Computed values

Formula  Symmetry  System  Theory  Remark  Result
CuAu-ordered AlGaAs2  -  molybdenum in an interstitial position (Mo_i), ordered phase of the alloy  HSE06  a lower state may be missing; this method missed its lab check on levels  ZPL (e⁻ capture at q = +1) 0.94 eV; reorganization energy for electron capture by the q = +1 defect 0.15 eV; average phonon energy for electron capture in charge state +1 29 meV; Huang–Rhys factor S (lower bound, electron capture, q = +1) 5.3; classical energy barrier to non-radiative electron capture by the defect in charge state +1 1.01 eV; peak emission energy E_em for electron capture at charge +1 (if radiative) 0.78 eV
t-HfO2  -  substitutional bismuth impurity at the hafnium site (Bi_Hf)  r2SCAN with HSE06 band edges  this method missed its lab check on levels  ZPL (e⁻ capture at q = +1) 4.19 eV; reorganization energy for electron capture by the q = +1 defect 1.08 eV; average phonon energy for electron capture in charge state +1 73 meV; Huang–Rhys factor S (lower bound, electron capture, q = +1) 14.9; classical energy barrier to non-radiative electron capture by the defect in charge state +1 2.24 eV; free-to-bound emission linewidth at room temperature (electron capture in charge state +1) 0.70 eV
orthorhombic ZrO2  #29  substitutional lanthanum impurity at the zirconium site (La_Zr)  r2SCAN with HSE06 band edges + a polaron self-interaction correction  a charge may not be stable; this method missed its lab check on levels  ZPL (e⁻ capture at q = 0) 4.62 eV; reorganization energy for electron capture by the q = 0 defect 1.24 eV; average phonon energy for electron capture in charge state 0 69 meV; Huang–Rhys factor S (lower bound, electron capture, q = 0) 17.9; classical energy barrier to non-radiative electron capture by the defect in charge state 0 2.31 eV; free-to-bound emission linewidth at room temperature (electron capture in charge state 0) 0.74 eV
rutile GeO2  P42/mnm  C on Ge's site  DD-RSH-CAM  -  ZPL (e⁻ capture at q = +1) 3.30 eV; reorganization energy for electron capture by the q = +1 defect 1.41 eV; average phonon energy for electron capture in charge state +1 75 meV; Huang–Rhys factor S (lower bound, electron capture, q = +1) 18.7; classical energy barrier to non-radiative electron capture by the defect in charge state +1 0.63 eV; peak emission energy E_em for electron capture at charge +1 (if radiative) 1.89 eV
cubic BN  -  oxygen in an interstitial position (O_i)  DD-RSH-CAM  a lower state may be missing; this method missed its lab check on levels  ZPL (e⁻ capture at q = +1) 4.62 eV; reorganization energy for electron capture by the q = +1 defect 0.66 eV; average phonon energy for electron capture in charge state +1 157 meV; Huang–Rhys factor S (lower bound, electron capture, q = +1) 4.2; classical energy barrier to non-radiative electron capture by the defect in charge state +1 5.94 eV; peak emission energy E_em for electron capture at charge +1 (if radiative) 3.96 eV
cubic Zn7MgSe8  #216  substitutional titanium impurity at the magnesium site (Ti_Mg), ordered phase of the alloy  HSE06  this method missed its lab check on levels  ZPL (h⁺ capture at q = 0) 1.52 eV; Franck–Condon shift for hole capture at charge 0 0.27 eV; ⟨ħω⟩ (h⁺ capture, initial q = 0) 25 meV; HR factor S, lower limit (h⁺ capture, charge state 0) 10.7; classical hole capture barrier (q = 0) 1.44 eV; emission maximum assuming radiative hole capture by a center of charge 0 1.25 eV
rhombohedral TiBaO3  -  substitutional fluorine impurity at the oxygen site (F_O)  r2SCAN with HSE06 band edges  this method missed its lab check on levels  ZPL (h⁺ capture at q = 0) 3.53 eV; Franck–Condon shift for hole capture at charge 0 0.65 eV; ⟨ħω⟩ (h⁺ capture, initial q = 0) 69 meV; HR factor S, lower limit (h⁺ capture, charge state 0) 9.5; classical hole capture barrier (q = 0) 3.17 eV; emission FWHM at room temperature for hole capture in charge state 0 0.54 eV
zinc-blende GaAs  F-43m  P on Ga's site  DD-RSH-CAM  -  ZPL (e⁻ capture at q = +2) 0.90 eV
γ-InSe  #160  hydrogen in an interstitial position (H_i)  r2SCAN+rVV10 with HSE06 band edges  a lower state may be missing  ZPL (e⁻ capture at q = 0) 0.80 eV
tetragonal GeSi3  #115  substitutional scandium impurity at the germanium site (Sc_Ge), ordered phase of the alloy  DD-RSH-CAM  a charge may not be stable; this method missed its lab check on levels  ZPL (e⁻ capture at q = 0) 0.62 eV; reorganization energy for electron capture by the q = 0 defect 0.17 eV; average phonon energy for electron capture in charge state 0 26 meV; Huang–Rhys factor S (lower bound, electron capture, q = 0) 6.4; classical energy barrier to non-radiative electron capture by the defect in charge state 0 0.30 eV; peak emission energy E_em for electron capture at charge 0 (if radiative) 0.45 eV
alpha-quartz SiO2  #154  substitutional zinc impurity at the silicon site (Zn_Si)  HSE06  -  ZPL (e⁻ capture at q = -1) 4.61 eV; reorganization energy for electron capture by the q = -1 defect 0.92 eV; average phonon energy for electron capture in charge state -1 104 meV; Huang–Rhys factor S (lower bound, electron capture, q = -1) 8.9; classical energy barrier to non-radiative electron capture by the defect in charge state -1 3.68 eV; peak emission energy E_em for electron capture at charge -1 (if radiative) 3.69 eV
2H-WSe2  -  substitutional iridium impurity at the tungsten site (Ir_W)  DD-RSH-CAM  -  ZPL (e⁻ capture at q = +1) 0.88 eV; reorganization energy for electron capture by the q = +1 defect 0.08 eV; average phonon energy for electron capture in charge state +1 19 meV; Huang–Rhys factor S (lower bound, electron capture, q = +1) 4.4; classical energy barrier to non-radiative electron capture by the defect in charge state +1 1.88 eV; peak emission energy E_em for electron capture at charge +1 (if radiative) 0.80 eV
monoclinic As2Te3  -  substitutional silicon impurity at the arsenic site (Si_As), Wyckoff position 4i, 6-fold coordinated by Te, average bond length 2.87 Å  DD-RSH-CAM  a charge may not be stable; this method missed its lab check on levels  ZPL (h⁺ capture at q = -1) 0.36 eV; Franck–Condon shift for hole capture at charge -1 0.10 eV; emission maximum assuming radiative hole capture by a center of charge -1 0.27 eV; emission FWHM at room temperature for hole capture in charge state -1 0.17 eV
B3 AlSb  -  substitutional hydrogen impurity at the antimony site (H_Sb)  r2SCAN+rVV10 with HSE06 band edges  a charge may not be stable  ZPL (h⁺ capture at q = -1) 0.96 eV; Franck–Condon shift for hole capture at charge -1 0.50 eV; ⟨ħω⟩ (h⁺ capture, initial q = -1) 22 meV; HR factor S, lower limit (h⁺ capture, charge state -1) 22.6; classical hole capture barrier (q = -1) 0.10 eV; emission FWHM at room temperature for hole capture in charge state -1 0.39 eV
rhombohedral GaInZnO4  #160  substitutional aluminum impurity at the gallium site (Al_Ga)  DD-RSH-CAM  not converged with the cell's size; a charge may not be stable; the carriers may be the host's own  ZPL (e⁻ capture at q = +1) 3.26 eV; reorganization energy for electron capture by the q = +1 defect 1.31 eV; average phonon energy for electron capture in charge state +1 59 meV; Huang–Rhys factor S (lower bound, electron capture, q = +1) 22.0; classical energy barrier to non-radiative electron capture by the defect in charge state +1 0.73 eV; peak emission energy E_em for electron capture at charge +1 (if radiative) 1.95 eV
rutile TiO2  -  nickel in an interstitial position (Ni_i)  DD-RSH-CAM  a lower state may be missing; this method missed its lab check on levels  ZPL (e⁻ capture at q = +3) 3.03 eV; reorganization energy for electron capture by the q = +3 defect 1.18 eV; average phonon energy for electron capture in charge state +3 86 meV; Huang–Rhys factor S (lower bound, electron capture, q = +3) 13.8; classical energy barrier to non-radiative electron capture by the defect in charge state +3 0.72 eV; peak emission energy E_em for electron capture at charge +3 (if radiative) 1.85 eV